[PBEsol on r²SCAN geometries] metal-insulator-metal stack (amorphous Al2O3, Mo(110) electrodes, O excess of 6.2 atoms/nm²), La on Mo's site (0.6 Å outside the electrode's outer plane; nearest its centre are La at 0.0 Å, O at 2.3 Å and O at 2.4 Å) in a stack (remark: atoms' shifts narrowly missed their lab check; one small model of the interface; the stack has a lower, rebuilt form): defect-induced Mo 3d BE shift in the initial-state approximation (one atom, 3.4 Å from the defect center) = -0.12 eV, defect-induced Mo 3d BE shift in the initial-state approximation (one atom, 3.5 Å from the defect center) = -0.02 eV, defect-induced Mo 3d BE shift in the initial-state approximation (one atom, 3.6 Å from the defect center) = -0.02 eV
[harmonic transition-state theory on optB88-vdW//rev-vdW-DF2] the reaction Al(CH3CH(CH2)CH3)3Cl* → Al(CH3CH(CH2)CH3)2Cl* + CH3CH(CH2)CH3* on Al-terminated D023-ZrAl3(110) (remark: the same calculation in rev-vdW-DF2 missed its lab check on barriers; the barrier may be too low, as DFT didn't follow the whole path): log10 k_fwd (s⁻¹) at 200 °C = 8.9, log10 k_fwd (s⁻¹) at 300 °C = 9.8, log10 k_fwd (s⁻¹) at 400 °C = 10.4, log10 of the reverse reaction rate per site in s⁻¹ at unit coverages and 300 °C = 6.0
[LC-ωPBE-D3(BJ)/SMD//B3LYP-D4 with no outer waters and a literature proton hydration energy] the aqueous equilibrium [Ni(C3H4N2)2(H2O)4]²⁺ ⇌ [Ni(C3H4N2)2(OH)(H2O)3]⁺ + H⁺, ligand, in any protonation state: pyrazole (remark: the same calculation in ωB97M-V/SMD missed its lab check; the method's mean absolute error on like measurements is 4.1 log units): −log Ka at 25 °C = 11.0
[DD-PBE0 on HSE06 geometries] β-gallium sesquioxide in C2/m, Ca–Ge complex (Ca(Ga)–Ge(Ga)), charge +1, spin 1/2, on the Ga site with 4 O at a mean 1.84 Å and the Ga site with 6 O at a mean 2.00 Å, about C1 symmetry, nucleus: O with 3 Ga at 1.85 to 1.96 Å, 2.74 Å from the atom with the most spin: ¹⁷O isotropic hyperfine coupling constant = -9.44 MHz, ¹⁷O anisotropic hfi parameter (A∥ − a)/2 = -7.52 MHz, e²qQ/h for ¹⁷O = 6.86 MHz, spin density integrated over the atom's Voronoi cell = 0.040 electrons
[r2SCAN meta-GGA] NbAl3 in I4/mmm, D022 structure, in tension along [100], other stresses relaxed (remark: past the first instability in r2SCAN): lowest normal-mode frequency of a small supercell at tensile strain ε = 15% (centre-of-mass translations omitted, negative for an unstable mode) = -1.29 THz
[transition-state theory on r²SCAN+rVV10] H-covered InN(0001)-2×2 with N adatoms, reaction Zn(C2H5)2(g) + H* → ZnC2H5* + C2H6(g) (exchange with a surface group; the molecule's C atom bonds to the surface group's H atom, and the rest of the molecule stays on the surface) at a surface N adatom, 1.30 nm² cell (remark: not checked against measurements; a barrierless path may exist; a higher saddle may lie on the way): log10 of the rate in s⁻¹ per unoccupied site for gas-phase reactant at 1 Torr crossing the barrier at 400 °C = 1.0, log10 of the rate in s⁻¹ per unoccupied site for gas-phase reactant at 1 Torr crossing the barrier at 550 °C = 0.9, log10 of the rate in s⁻¹ per unoccupied site for gas-phase reactant at 1 Torr crossing the barrier at 700 °C = 0.9, log10 of the rate coefficient in s⁻¹ for the barrier crossing out of an intermediate at 400 °C = 1.2, log10 of the rate coefficient in s⁻¹ for the barrier crossing out of an intermediate at 550 °C = 3.4, log10 of the rate coefficient in s⁻¹ for the barrier crossing out of an intermediate at 700 °C = 4.9
[r2SCAN meta-GGA] ZnSe (F-43m) with P on 6.25% of the Se sites (1.4×10²¹ cm⁻³), periodic array of neutral dopants, at the undoped r2SCAN lattice, no spin-orbit coupling (remark: not checked against measurements): impurity potential seen by holes 0.21 eV from EV at a crystal momentum transfer of 0.78 Å⁻¹ (rms matrix element × V_cell) = 100 eV Å³
[PBE0-D3(BJ)//ωB97X-D3(BJ)] gas-phase dissociative electron attachment e⁻ + MoCl(NCMe)2 → MoCl(NCMe)⁻ (rearranged) + MeCN, NCMe: acetonitrile (remark: not checked against measurements): Eth (thermochemical, 0 K) = 0.45 eV
[G0W0@ωB97X-D3(BJ)//ωB97X-D3(BJ)] gaseous NbO, name: niobium monoxide (remark: not checked against measurements): ionisation energy of occupied level 1, counted from the highest, degenerate levels grouped = 7.3 eV, ionisation energy of occupied level 2, counted from the highest, degenerate levels grouped = 7.7 eV, ionisation energy of occupied level 3, counted from the highest, degenerate levels grouped = 12.2 eV, ionisation energy of occupied level 4, counted from the highest, degenerate levels grouped = 12.2 eV, ionisation energy of occupied level 5, counted from the highest, degenerate levels grouped = 26.7 eV, ionisation energy of occupied level 6, counted from the highest, degenerate levels grouped = 39.1 eV
[transition-state theory with Eckart tunneling on CCSD(T)//ωB97X-D3(BJ)] the gas-phase ligand exchange SiCl2(CH3)2 + Al(CH3)3 → SiCl(CH3)3 + Al(CH3)2Cl (remark: not checked against measurements): log₁₀[k∞(100 °C)/(cm³ molec⁻¹ s⁻¹)] = -29.4, log₁₀[k∞(200 °C)/(cm³ molec⁻¹ s⁻¹)] = -26.5, log₁₀[k∞(300 °C)/(cm³ molec⁻¹ s⁻¹)] = -24.6, log₁₀[k∞(400 °C)/(cm³ molec⁻¹ s⁻¹)] = -23.2
[PBEsol ΔSCF on r²SCAN+rVV10 geometries] pristine (001) facet of m-HfO2, B atom (in BH4; bonded to 4 H, and to Hf of the surface) of reacted B2H6 (split into BH2 (on Hf and O) and BH4 (on Hf)), areal coverage of 0.95 per square nanometer (remark: its lab check passed, but had no case like this; the surface is metastable, as it has a lower form; other products may be lower): B 1s BE (vs. E_vac of the adsorbate-free surface, one-point calibration to experiment) = 194.43 eV
[RPBE//r²SCAN+rVV10] NiF2 surface with (110) orientation, reaction Ni* + 2 F* + NH3(g) → Ni vacancy + NiF2(NH3)(g) at a top Ni atom (originally bonded to 5 F), 1.20 nm² supercell (remark: not checked against measurements): total reaction energy per atom removed = 1.84 eV
[ωB97M-V/SMD//B3LYP-D4] aqueous cleavage of the Si-O bond of Si(C(CH3)3)(CH3)2-OSiH3 (a cluster model of a silylated oxide or low-k film) by water, +3 explicit H2O, pure H2O, direct, no adduct (remark: this method missed its lab check): maximum Gibbs energy rise from the reactants or any minimum to a later transition state at 25 °C = 159.5 kJ/mol, common logarithm of the transition-state theory (TST) rate per bond per second in pure water at 25 °C = -15.2
[r2SCAN meta-GGA] indium monophosphide in F-43m, ordered alloy with cadmium at a site fraction x = 1/8 on the indium sublattice, charge-neutral In7CdP8 cell with F-43m symmetry, sheared on the (111) plane in the [11-2] direction, remaining stresses relaxed to zero: volumetric strain at a shear strain of 21% = -1.5 %, volumetric strain at a shear strain of 24.5% = -2.1 %, volumetric strain at a shear strain of 28% = -2.8 %, volumetric strain at a shear strain of 31.5% = -3.5 %, volumetric strain at a shear strain of 35% = -4.3 %, volumetric strain at a shear strain of 38.5% = -5.2 %
[r²SCAN+rVV10] CrF3(01-12) at its fivefold site, reaction Cr(acac)2* + F* + Sn(acac)2(g) → Cr(acac)3* + SnF(acac)(g) at a top Cr atom (originally bonded to 5 F), 1.27 nm² cell (remark: not checked against measurements; a state may be metastable; crowded by its periodic images): reaction energy of the ligand's uptake = 1.86 eV
[PBEsol on r²SCAN geometries] titanium(IV) carbide in Fm-3m, Be in solid solution, rich limits from the elemental reference phases or the onset of spontaneous vacancy formation, neglecting secondary compound phases (remark: the same calculation in r2SCAN missed its lab check; this route is in doubt): Ti-rich equilibrium activation enthalpy of diffusion via V_Ti, with its most stable site as the zero of energy = 10.08 eV, equilibrium activation energy Q for diffusion via Ti vacancies in the C-rich limit, measured from its lowest-energy site = 8.44 eV
[r²SCAN+rVV10] β-Si3N4(0001) with 6.0 NH2 and 6.0 NH per nm², reaction N-Zr(NMe2)3* + NH3 + NH3 → N-Zr(NH2)(NMe2)2* + HNMe2 + NH3 (co-reactant's ligand exchange; following N-H* + Zr(NMe2)4 → N-Zr(NMe2)3* + HNMe2; the grafted Zr is bonded to one NH and one NH2 of the surface), 1.50 nm² cell: highest occupied level of the slab relative to the vacuum level before the reaction = -4.28 eV, vacuum-referenced LUMO level of the slab prior to the reaction = -1.00 eV, change in outward electric dipole moment per cell on forming the activated complex from the unreacted surface = 0.58 e Å
[r2SCAN meta-GGA] ruthenium monosilicide in Pm-3m, relaxed [100] tensile loading at a fixed hydrostatic pressure of 4 GPa, with the pressurized crystal as the stress and strain reference: bond length d of the most stretched Ru–Ru pair at a tensile strain of 0% = 2.900 Å, bond length d of the most stretched Ru–Ru pair at a tensile strain of 1% = 2.929 Å, bond length d of the most stretched Ru–Ru pair at a tensile strain of 2.5% = 2.972 Å, bond length d of the most stretched Ru–Ru pair at a tensile strain of 5% = 3.045 Å, bond length d of the most stretched Ru–Ru pair at a tensile strain of 7.5% = 3.117 Å
[HSE06 on r²SCAN geometries] BP:Se (F-43m, [Se] = 1.3×10²¹ cm⁻³, 3.12% of the P sublattice), periodically repeated neutral dopants, lattice constants fixed at the undoped r2SCAN values, no SOC (remark: not checked against measurements): Fermi level position above the CBM = 0.291 eV
[HSE06 hybrid DFT] diamond cubic elemental silicon, interstitial C, spin magnetic moments of 0 and 1 μB in charge states 0 and -1, respectively: configuration-coordinate difference ΔQ between the q = 0 and q = -1 equilibrium geometries = 1.69 amu^½ Å, maximum atomic displacement between charge states 0 and -1 = 0.29 Å
[rev-vdW-DF2] α-cristobalite SiO2(101) with 4.9 single silanols per nm², band of the O-H stretch of OH bonded to Hf (the 2nd highest in wavenumber of 3 such; one mode per cell) at the reacting site before the step Hf-O-H* + AlMe3 → Hf-O-AlMe2* + CH4 (earlier: HfCl4 binds at O-H and loses Cl as HCl, then H2O replaces the grafted group's Cl with OH, releasing HCl (three times)), 1.6 nm² cell: mean bond distance of the stretching bonds = 0.969 Å
[DFT (PBEsol)] titanium disilicide in Fddd, niobium atoms randomly occupying titanium lattice sites, 11.9 defects per 100 lattice sites, i.e. 36% of the Ti sublattice: RMS atomic displacement from lattice sites = 0.03 Å, largest principal strain against the equal-volume perfect lattice in any cell, good to 2 points = 0.2 %
[binary-encounter-Bethe (BEB) theory on Hartree-Fock orbitals with an ωB97M-V threshold] gaseous Al(OAc), name: (acetato)aluminium (remark: this method missed its lab check): maximum total electron-impact ionization cross section = 9.64 Å²
[r2SCAN meta-GGA] monoclinic ZrO2(001) after hydroxylation, with 7.5 bridging OH per nm², recoil ejection of OH from the surface, whole OH group kicked along the outward surface normal, 2 O–Zr bonds to the surface, group's O atom 0.48 Å below the topmost atom, 1.07 nm² cell, 0 K (remark: on a coarse k-mesh that may miss the band edges): calculated pre-recoil slab bandgap = 4.41 eV
[r²SCAN+rVV10] AlMe2(OiPr) adsorbed on GaN(0001), with OH on three in four of the top Ga atoms and H2O on the rest, adsorbed as the whole molecule, 0.95 per square nanometre (remark: the slab has an unscreened polarization field; the surface is metastable, as it has a lower form; at best metastable, as a reacted form is lower in r2SCAN+rVV10): adsorbate charge state from Bader charge analysis (net charge, electron gain negative) = 0.17 e, ΔE_vac on adsorption = -0.14 eV
[G0W0@ωB97X-D3(BJ)//ωB97X-D3(BJ)] gaseous GaMe2(GeH3), name: (germyl)dimethylgallium: ionisation energy of occupied level 1, counted from the highest, degenerate levels grouped = 9.2 eV
[transition-state theory with Eckart tunneling on PBE0-D3(BJ)//ωB97X-D3(BJ)] the gas-phase oxidative addition RuCl2(CO)2 + CH4 → RuH(CH3)Cl2(CO)2 (remark: the same calculation in ωB97M-V missed its lab check on rates; a lower saddle may exist; may be far slower at low pressure): log₁₀[k∞(100 °C)/(cm³ molec⁻¹ s⁻¹)] = -31.5, log₁₀[k∞(200 °C)/(cm³ molec⁻¹ s⁻¹)] = -27.6, log₁₀[k∞(300 °C)/(cm³ molec⁻¹ s⁻¹)] = -25.0, log₁₀[k∞(400 °C)/(cm³ molec⁻¹ s⁻¹)] = -23.1
[TASK] N substituting for O, with H added, near the a-Al2O3/a-InGaZnO4 interface, depth in a-InGaZnO4 = 2.5 Å, relative to interface 1 (remark: one site in one model; the passivant doesn't stay bonded at the defect; includes a wider rearrangement of the stack; an unsure charge correction; the same calculation in HSE06 missed its lab check): E(+6/0) − EV, with EV of amorphous InGaZnO4 = 1.01 eV
[PBEsol on r²SCAN geometries] vanadium(III) nitride in P-6m2, vacancy-assisted Ag migration, on the V sublattice, in a pair with one V vacancy (remark: the same calculation in r2SCAN missed its lab check; a structure wasn't relaxed in its final electronic state): diffusion activation energy at constant vacancy concentration = 2.46 eV
[transition-state theory on rev-vdW-DF2//r²SCAN+rVV10] H-covered Si(001)-2×1, reaction CH3(g) + H* → CH4(g) (abstraction by a radical) at a surface Ge atom next to Si, 2.36 nm² cell (remark: r2SCAN+rVV10 missed its lab check on barriers): log10 of the gas-surface reaction rate per available site (s⁻¹) at a reactant partial pressure of 1 Torr and 400 °C = 5.0, log10 of the gas-surface reaction rate per available site (s⁻¹) at a reactant partial pressure of 1 Torr and 600 °C = 5.0
[r2SCAN meta-GGA] hafnium(III) nitride in Fm-3m, freestanding 0.65 nm (111) film, 5 atomic planes, both outermost planes Hf, [10-1] transport at 300 K (remark: not checked against measurements; magnetic here, unlike the bulk, perhaps spuriously): ballistic conductance per unit width at E − EF = -0.2 eV = 7.22 G₀/nm, ballistic conductance per unit width at E − EF = -0.1 eV = 5.98 G₀/nm, ballistic conductance per unit width at E − EF = +0.1 eV = 3.48 G₀/nm, ballistic conductance per unit width at E − EF = +0.2 eV = 3.18 G₀/nm
[RPBE//rev-vdW-DF2] the reaction Cu(P(CH3)3)(acac)* → Cu(P(CH3)3)* + acac* on Al/Cu-terminated θ-CuAl2(101), acac: acetylacetonate (remark: no saddle, as the path falls straight to the products): energy of the highest point on the proposed path relative to the adsorbed reactant = 0.19 eV, E_max(proposed path) − E(gas-phase reactant) = -0.71 eV